Calculated properties

- Si(111) with one F on each top Si atom, etch step (*Si)SiF3 → *SiF + SiF2(g) (SiF2 leaving; once the site has reacted with 2 F2), 1.15 nm^2 surface supercell: transition-state theory on HSE06-D3(BJ)//r²SCAN+rVV10 (remark: r2SCAN+rVV10 missed its lab check on barriers; an adsorbed atom starts beneath the surface; the products lie above the transition state; the saddle may be that of another motion) log10 of the rate coefficient for barrier crossing in s⁻¹ at 25 °C -20.4, log10 of the rate coefficient for barrier crossing in s⁻¹ at 250 °C -5.8, log10 of the rate coefficient for barrier crossing in s⁻¹ at 600 °C 1.9
- O interstitial near the amorphous HfO2/amorphous SiO2 interface, 1.8 Å into the amorphous HfO2 from interface 2, bonded to 4 Hf at charge +2, bonded to 2 Hf + 1 Si at charge -2: r2SCAN meta-GGA (remark: one site in one model; includes a wider rearrangement of the stack; the defect moves or rebonds away from this site; not converged with the cell's size; the same calculation in HSE06 missed its lab check) spacing of the (q/q−1) and (q+1/q) charge transition levels, U_eff = ε(q/q−1) − ε(q+1/q), at q = +1 -0.41 eV, spacing of the (q/q−1) and (q+1/q) charge transition levels, U_eff = ε(q/q−1) − ε(q+1/q), at q = 0 0.84 eV
- C2F⁻ formation by electron attachment to gas-phase C2HF with loss of a neutral hydrogen atom, parent molecule: fluoroacetylene: CCSD(T)//ωB97X-D3(BJ) (remark: not checked against measurements) reaction threshold energy from thermochemistry at 0 K 2.49 eV
- Ir(acac)(CO)2 adsorbed on Ir(111) precovered with 2.5 acac per nm², 1.61 nm² cell, acac: acetylacetonate: optB88-vdW//rev-vdW-DF2 (remark: a rough estimate, and no saddle; the path's top lies elsewhere) barrier to passage of the molecule through the surface layer, measured from the gas phase 0.76 eV
- InGaZnO4 (space group P2/m), Al on Ga's site next to Sn on Ga's site, Ga and Zn ordered in rows, charge +1: r2SCAN meta-GGA Bader charge on a single Zn atom at 2.8 Å from the defect centre 1.32 e, Bader charge on a single O atom at 3.3 Å from the defect centre -1.44 e, Bader charge on a single Ga atom at 3.5 Å from the defect centre 1.92 e, Bader charge on a single O atom at 3.5 Å from the defect centre -1.29 e, Bader charge on a single Ga atom at 3.6 Å from the defect centre 1.92 e, Bader charge on a single Zn atom at 4.2 Å from the defect centre 1.33 e
- rutile TiO2 with 2 Al for Ti and 1 O vacancy in 8 formula units, lowest arrangement found, (110) film clamped to the lattice of RuO2, space group Cm, the ideal rutile cell's axes a ≤ b, single domain at 0 K and fixed strain: GGA-PBEsol (remark: the same calculation in r2SCAN+rVV10 missed its lab check; the cell is polar, so this may be a frozen ferroelectric's response; r2SCAN+rVV10 missed a lab check of how strain shifts anatase's soft mode; undoped rutile TiO2 comes out much too soft) induced OOP polarization at 1 MV/cm (dielectrically softer sense) 2.69 μC/cm2, ESD (1 MV/cm, field normal to film, softer sense) 1.36 J/cm³
- aqueous conversion of [Hf(H3SiO4)(OH)3(H2O)2] (distorted octahedral, singlet, ligand bound by 1 O, protonated at O ×3) to [Hf(H3SiO4)(OH)3(H2O)] (trigonal bipyramidal, singlet, ligand bound by 1 O, protonated at O ×3), balanced by liquid water; ligand, in any protonation state: silicate: ωB97M-V/SMD//B3LYP-D4 with no outer waters (remark: not checked against measurements) ΔG° at 25 °C 11.7 kJ mol⁻¹
- AsGa (space group #216), tensile axis [100], superimposed isotropic tension held at 2 GPa, remaining stresses relaxed, with the hydrostatically expanded crystal as the stress and strain reference: r2SCAN meta-GGA strain perpendicular to both the pulling direction and [010] at 1% axial extension -0.3 %, strain perpendicular to both the pulling direction and [010] at 2.5% axial extension -0.7 %, strain perpendicular to both the pulling direction and [010] at 5% axial extension -1.2 %, strain perpendicular to both the pulling direction and [010] at 7.5% axial extension -1.7 %, strain perpendicular to both the pulling direction and [010] at 10% axial extension -2.1 %, strain perpendicular to both the pulling direction and [010] at 12.5% axial extension -2.5 %